DFT results

formula	case	functional	remark	result
α-cristobalite SiO2(101) with 4.9 single silanols per nm²	band of the rock of CH3 bonded to Si (the highest in wavenumber of 3 such; 3 modes per cell) at the reacting site before the step O-SiMe3* + HfCl4 → O-HfCl3* + SiMe3Cl (earlier: SiMe3(NMe2) binds at O-H and loses NMe2 as HNMe2), 1.6 nm² cell	r²SCAN+rVV10	such values missed their lab check in r2SCAN+rVV10	harmonic vibrational frequency of the band's lowest mode 852 1/cm; harmonic frequency ω of the band's highest-frequency mode 875 1/cm; harmonic frequency (E ⊥ surface) 875 1/cm; harmonic wavenumber for an electric field parallel to the surface 855 1/cm
Be at an W site in a-W2C	mean across local environments, one per site	DFT (r2SCAN)	not checked against measurements; a learned potential made the glass; sites were chosen for an easy hop of the host's atom	energy barrier for hopping into an adjacent W vacancy 0.37 eV